With LDA, we obtain for rhombohedral Al<sub>3</sub>CoNb<sub>2</sub> (space group R-3m, no. 166) an electronic density of states near the Fermi level (within about 0.2 eV) of 0.814 states/eV per atom.